DFT results

HSEsol gives Ti3SiB in Cmcm, #63 (4 GPa) a calculated band gap of 0.0 eV.
DFT-PBEsol predicts that MnTe in P6_3/mmc, #194 (+2% equibiaxial strain in (0001), other strain components zero) (remark: doubtful) has a density of states within about 0.2 eV of the Fermi level of 0.306 states/eV per atom.
As measured, unstrained CaB6 (Pm-3m) has a Debye temperature of 700 K (diffraction, x-ray). DFT-PBEsol gives CaB6 in Pm-3m, #221 (using the BaB6 cell parameters) a longitudinal speed of sound in a polycrystal of 9.644 km/s, a transverse speed of sound in a polycrystal of 5.722 km/s and an elastic Debye temperature of 850.8 K.
HISS gives Fe2PtMnNi4 in P4/mmm, #123 a magnetic moment of 1.7 μB/atom.